Simulation summary

- Mo(111) with adsorbed cyclo-C(CC)CCHCHCHCH: RPBE//rev-vdW-DF2 (remark: the same calculation in rev-vdW-DF2 missed its lab check) formation energy referenced to gas-phase CH4 and H2 9.67 eV
- monoclinic HfO2 (P21/c), interstitial Fe, in the lowest form on its migration path: PBEsol (remark: not checked against measurements) relaxation volume of the defect with charge 0 6.6 Å³
- neutral S atom interacting with a neutral Nb atom in vacuum, lowest electronic state found, relative to the separated-atom limit: scalar-relativistic Hartree-Fock (remark: not checked against measurements) V(r = 1.1 Å) 76.25 eV, V(r = 1.2 Å) 49.63 eV, V(r = 1.3 Å) 32.07 eV, V(r = 1.4 Å) 20.03 eV, V(r = 1.5 Å) 11.93 eV, V(r = 1.6 Å) 6.414 eV
- SiF3N(CH3)2 adsorbed on Ni-terminated δ-Ni2Si(100) (axes b < a < c): rev-vdW-DF2 ZPE change on adsorption 0.04 eV, net Bader charge of the adsorbate 0.02 e, change in work function due to adsorption of one adsorbate per 1.05 nm² -0.70 eV, top harmonic vibrational frequency of the adsorbed species 3037 1/cm
- aluminum nitride (AlN) (No. 186), ordered alloy formed by replacing 1 out of every 2 Al atoms with Y, wurtzite, charge-neutral AlYN2 supercell, space group P3m1, Y occupying entire (0001) planes: r²SCAN average cell edge a reduced to the host unit cell 3.465 Å, mean c lattice constant per host cell 5.481 Å, volume change per Y atom relative to the pure host 15.5 Å³
- Ru (P63/mmc), randomly placed Al atoms on Ru sites, 6.2 per 100 lattice sites: PBEsol atomic RMSD from ideal lattice sites 0.03 Å, largest principal strain against the perfect crystal at equal volume (in any cell, uncertain by up to 2 points) 0.3 %
- acid dissociation [Ag(H2O)5]⁺ ⇌ [Ag(OH)(H2O)] + 3 H2O + H⁺ in water: PBE0-D3(BJ)/SMD//B3LYP-D4 with no outer waters and a literature proton hydration energy (remark: the same calculation in ωB97M-V/SMD missed its lab check; the method's mean absolute error on like measurements is 4.1 log units; a structure keeps a stray imaginary mode) acid dissociation constant (pKa) at 25 °C 9.6
- amorphous mixed oxide of indium, gallium and zinc in the atomic proportions 5:1:6, Ga atom (bonded to 4 O at 1.83 to 1.90 Å), pristine structure from quench run 3: r²SCAN with semicore states (remark: such values missed their lab check; a learned potential made the glass) NQCC C_Q for Ga-71 18.5 MHz
- gas-phase dissociative ionization e⁻ + Hdmamp → (CH3)2NCHC(CH3)2OH + H⁺ + 2 e⁻, parent molecule: 1-dimethylamino-2-methyl-2-propanol: B2GP-PLYP-D3(BJ)//ωB97X-D3(BJ) (remark: this method's mean absolute error is over its lab check's limit) minimum energy thermochemically required for the reaction at 0 K 17.40 eV
- α-cristobalite SiO2(101) with 4.9 single silanols per nm², etch step (*O)3Si(NH2) + HCl(g) → (*O)3SiCl + NH3(g) (HCl replacing NH2), 1.63 nm² cell: r²SCAN+rVV10 slab HOMO energy vs. vacuum before the reaction step -7.45 eV, energy of the lowest unoccupied state of the initial slab, referenced to vacuum -1.41 eV, E_HOMO of the reacted slab (E_vac = 0, any gas product removed) -8.23 eV, E_LUMO of the reacted slab (E_vac = 0, any gas product removed) -1.58 eV
- initially unpassivated, dimerized germanium (100) in the buckled p(2×2) structure, after adsorbing 4.7 chlorine atoms per nm², removal of one surface atom as GeCl4(g), simulation cell with a 1.28 nm² cross-section parallel to the surface: HSE06//r²SCAN+rVV10 (remark: not checked against measurements; an upper bound) lowest removal energy found among the sites, with any ligands supplied by the surface 4.27 eV
- tetragonal (P42/nmc) Hf0.75Zr0.25O2 with Sc on 6.25% of the cation sites and compensating vacancies on 1.56% of the O sites, stress-free, one quasi-random Hf23Zr7Sc2O63 cell: HSE06 (remark: not checked against measurements) mean optical dielectric constant 4.50
- rutile-type iridium dioxide: optB88-vdW//rev-vdW-DF2 (remark: not checked against measurements) heat of formation -1.02 eV atom⁻¹; vs experiment: formation enthalpy -58 kcal/mol (298 K)
- reaction AlH(iPr-amd)* → Al(iPr-amd)* + H* on Al/Ni-terminated NiAl(110), iPr-amd: N,N'-diisopropylacetamidinate: harmonic transition-state theory on rev-vdW-DF2 (remark: this method missed its lab check on barriers) log10 of the forward rate coefficient in s⁻¹ at 200 °C 12.1, log10 of the forward rate coefficient in s⁻¹ at 300 °C 12.3, log10 of the forward rate coefficient in s⁻¹ at 400 °C 12.4, log10 of the reverse rate constant in s⁻¹ at 300 °C, per site at unit coverages 11.4
- rock salt lutetium monosulfide: RPBE (remark: not checked against measurements) specific Sharvin conductance, (001) plane 0.706 ×10¹⁵ S/m², specific Sharvin conductance, (110) plane 0.785 ×10¹⁵ S/m², specific Sharvin conductance, (111) plane 0.812 ×10¹⁵ S/m², ⟨G/A⟩ in the ballistic limit, averaged over all plane normals 0.772 ×10¹⁵ S/m²
- silicon (110) passivated with hydrogen except at the sites involved, reaction GeH3SiH3(g) → GeH2SiH3* + H* (dissociative adsorption) at two bonded surface atoms (bare Si and bare Si), calculated in a cell of 1.25 square nanometers: HSE06-D3(BJ)//r²SCAN+rVV10 (remark: r2SCAN+rVV10 missed its lab check on barriers) activation energy Ea measured from the adsorbed state 0.36 eV, relative energy of the TS (separated reactants = 0) -0.33 eV, reverse barrier height 2.38 eV, overall barrier Eb (biggest climb from any state to a downstream state in the energy diagram) 0.36 eV
- Ta_4 cluster on the clean Ti-terminated TiN(111) surface, most favorable adsorption geometry found, cluster unreacted with the surface: r²SCAN+rVV10 (remark: this method missed its lab check; the slab's magnetism may be an artefact) per-atom energy with the bulk metal as zero 1.20 eV, Eb = (E_slab + n E_atom − E_cluster/slab)/n 7.11 eV, dissociation energy into adsorbed 2-atom and 2-atom clusters 1.47 eV
- low-density amorphous InGaZnO4 (5.53 g/cm³), O atom (bonded to 1 In, 1 Ga and 2 Zn; to 1 Ga and 2 Zn without the defect; 3.66 Å from the defect) at an O vacancy holding one H (charge +1; as H on metal; the missing O was bonded to 1 In, 2 Ga and 1 Zn; nearest metals Ga at 1.7 Å, In at 2.5 Å, Ga at 2.6 Å, Zn at 2.7 Å and Ga at 3.4 Å): r²SCAN (remark: not checked against measurements; a learned potential made the glass; without the cell's charged background, about 0.2 eV higher per unit of positive charge; with the core hole its sign may differ) ΔEB(O 1s, initial state) with respect to the pristine-film O average -0.28 eV, defect-induced initial-state shift in the O 1s binding energy of the same atom -0.10 eV
- gas-phase dissociative ionization e⁻ + OMCTS → C8H23O4Si4 (SMILES [CH2][Si]1(C)O[Si](C)(C)O[Si](C)(C)O[Si](C)(C)O1) + H⁺ + 2 e⁻, parent molecule: octamethylcyclotetrasiloxane: PBE0-D3(BJ)//ωB97X-D3(BJ) (remark: not checked against measurements) minimum energy thermochemically required for the reaction at 0 K 17.84 eV
- substitutional N at the O site in a-InGaZnO with In:Ga:Zn = 2:1:1, O site with Ga–O = 1.84 Å, Zn–O = 1.86 Å and In–O = 2.14 Å before defect formation: HISS (remark: a learned potential made the glass; not checked against measurements, and a related check on crystals missed; a single hole may be bound too weakly; one site in one model; includes a lasting rearrangement of the glass) (+/0) donor level below the conduction band 0.41 eV, (+/0) donor level above the valence band 2.95 eV
- bare (110) face of tungsten, reaction [C8H20NSi]* + Hf(NMe2)4 → NMe2* + [C8H20NSi]Hf(NMe2)3* (Hf(NMe2)4 = tetrakis(dimethylamido)hafnium) at a full inhibitor layer of butyl(dimethylamino)dimethylsilane (bound by SiMe2(nBu)(NMe2) → SiC8H20N* + ½ H2; 2.0 per nm²), 1.48 nm² surface unit cell, gas-phase pressure of 10 Pa: transition-state theory on r²SCAN+rVV10 (remark: not checked against measurements; from a constrained structure, not a true saddle; the final products' energy is unknown; with estimated vibrations) log10 of the net rate per site in s⁻¹ at 150 °C, for this reaction in the absence of competing ones -29.5, log10 of the net rate per site in s⁻¹ at 250 °C, for this reaction in the absence of competing ones -25.2, log10 of the net rate per site in s⁻¹ at 350 °C, for this reaction in the absence of competing ones -22.2
- H at the [-111] Σ13 (431) symmetric tilt grain boundary in fcc Cu, A = 0.98 nm² per solute: RPBE (remark: only its sign in r2SCAN was checked against measurements) Δ(2γ_int) per solute atom in the Rice-Wang model, solute at its most stable site on either fracture surface (negative = embrittling) -0.50 eV
- added chlorine atom in amorphous WSi2, in one cell, at the most stable site, with nearby atoms W 2.40, W 2.47, Si 2.81 Å away, without zero-point energy: PBEsol on rescaled r²SCAN geometries (remark: not checked against measurements; the glass itself settled at a site, which makes this unsure; a site's energy may be too low, if the glass itself settled; a most stable site has a host atom moved to another place, and a lower one may have been missed; a learned potential made the glass) solution energy per atom at the most stable site relative to Cl2 gas 0.91 eV
- RuB2 (Pmmn), r2SCAN structure, axes a < c < b: r²SCAN + spin-orbit coupling specific Sharvin conductance, (001) plane 0.305 ×10¹⁵ S/m², specific Sharvin conductance, (100) plane 0.315 ×10¹⁵ S/m², specific Sharvin conductance, (010) plane 0.471 ×10¹⁵ S/m², specific Sharvin conductance, (110) plane 0.348 ×10¹⁵ S/m², specific Sharvin conductance, (101) plane 0.325 ×10¹⁵ S/m², specific Sharvin conductance, (011) plane 0.402 ×10¹⁵ S/m²
- rutile TiO2 with 1 Sn for Ti in 8 formula units, (110) film at +2% biaxial strain, space group Cm, the ideal rutile cell's axes a ≤ b: r²SCAN+rVV10 (remark: this method missed its lab check; the cell is polar, so this may be a frozen ferroelectric's response; r2SCAN+rVV10 missed a lab check of how strain shifts anatase's soft mode; undoped rutile TiO2 comes out much too soft) frequency of the a-polarised soft phonon 36 1/cm, soft TO mode frequency for E ∥ b 36 1/cm, polar soft-mode frequency ωSM along c 36 1/cm, soft-mode fraction of the ionic dielectric tensor component ε_ion,aa 0.61, ratio of the soft-mode dielectric strength to the ionic permittivity along b 0.61, fractional soft-mode contribution to ε_ion along c 0.52
- polar o-phase (Pca21) ZrO2 (101) film with 8 layers of metal ions and vacuum on both sides, c as the polar axis, 1 surface oxygen exchanged one-for-one for NH on each side per 37 Å² cell: r²SCAN+rVV10 (remark: not checked against measurements; it may have no barrier to the lower form; only metastable) avg. NH–cation bond length (CN 2, negative polar face) 2.12 Å, mean q_Bader of NH bound to 2 cations (P− surface) -1.15 e, average metal–oxygen bond distance for O bonded to 2 cations at the negatively poled surface 1.97 Å, average Bader charge of 2-fold cation-coordinated oxygen at the negatively polarized surface -1.25 e, average metal–oxygen bond distance for O bonded to 3 cations at the negatively poled surface 2.14 Å, average Bader charge of 3-fold cation-coordinated oxygen at the negatively polarized surface -1.32 e
- AlMe2Cl adsorbed on amorphous Si2N2O with 1.7 NH2, 3.4 OH and 3.4 NH per nm², undissociated, 0.85 molecules/nm²: RPBE-D3//r²SCAN+rVV10 (remark: not checked against measurements; one small patch, and a learned potential made the glass; the surface is metastable, as it has a lower form) ΔE_ads relative to ½ [Al(CH3)2Cl]2(g) -0.78 eV
- an isolated pair of neutral H and Ru atoms, lowest electronic state found, positive if the Ru end is positive: scalar-relativistic r²SCAN dipole moment with the atoms 0.25 Å apart 0.37 D, dipole moment with the atoms 0.3 Å apart 0.26 D, dipole moment with the atoms 0.35 Å apart 0.31 D, dipole moment with the atoms 0.4 Å apart 0.35 D, dipole moment with the atoms 0.45 Å apart 0.39 D, dipole moment with the atoms 0.5 Å apart 0.43 D
- gas-phase dissociation (SiMeCl2)2 → SiMeCl2 + SiMeCl2, parent molecule: 1,1,2,2-tetrachloro-1,2-dimethyldisilane: PBE0-D3(BJ)//ωB97X-D3(BJ) (remark: not checked against measurements) dissociation energy at 0 K 3.26 eV
- an O vacancy near the interface of amorphous Al2O3 on amorphous InGaZn4O7, 0.2 Å into the amorphous Al2O3 from interface 1, total charge 0, reaction: the O vacancy + H2 → 2 H on its cations: r²SCAN+rVV10 (remark: one path at one site in one model; not checked against measurements) energy of the initial state with respect to the neutral site plus free H2 0.71 eV, ΔETS vs. neutral site + H2(g) 1.33 eV, ΔEFS vs. neutral site + H2(g) -0.09 eV
- antipolar orthorhombic (Pbca) HfO2 with Sc on 12.5% of the cation sites and compensating vacancies on 3.12% of the O sites, stress-free, one quasi-random Hf28Sc4O62 cell: PBEsol (remark: not checked against measurements) energy referenced to the polar Pca21 structure -6.9 meV per formula unit
- gas-phase reaction Si(CH3)3(N(C(CH3)(NCH(CH3)2))(CH(CH3)2)) → CH3CH(CH3)NC(CH3)NC(CH3)CH3 + SiH(CH3)3: transition-state theory on r²SCAN-D4//PBE0-D3(BJ) with Lindemann falloff (remark: the same calculation in ωB97M-V missed its lab check on main-group rates) log₁₀ of the unimolecular rate constant k_uni (s⁻¹) at 300 °C in 100 Pa of N2 -6.1